DFT results

Compound; System; Functional; Remark; Stable charge across the gap of amorphous InGaZn4O7 [e]
F_i near the a-HfO₂/a-InGaZn₄O₇ interface; 3.3 Å into the amorphous InGaZn4O7 from interface 1, bonded to 1 In + 1 Zn at charge -1; HISS; "one site in one model; shallow levels aren't counted; includes a wider rearrangement of the stack"; -1
Li_i near the a-Al₂O₃/a-InGaZn₄O₇ interface; 1.3 Å into the amorphous Al2O3 from interface 1, bonded to 4 O at charge +1; r2SCAN meta-GGA; "one site in one model; shallow levels aren't counted"; 1